HfRhGe(2 1 0) surface (Pnma, #62)
functional: DFT (r2SCAN)
*H₂O adsorption energy ΔE from r2SCAN: -1.08 eV
*NH₃ adsorption energy ΔE from r2SCAN: -1.36 eV
H₂O adsorption energy minus NH₃ adsorption energy with the r2SCAN meta-GGA functional: 0.276 eV

NiRhGe2 (Pmc21), (110) surface
functional: DFT (r2SCAN)
*H₂O adsorption energy ΔE from r2SCAN: -0.39 eV
*NH₃ adsorption energy ΔE from r2SCAN: -0.70 eV
H₂O adsorption energy minus NH₃ adsorption energy with the r2SCAN meta-GGA functional: 0.306 eV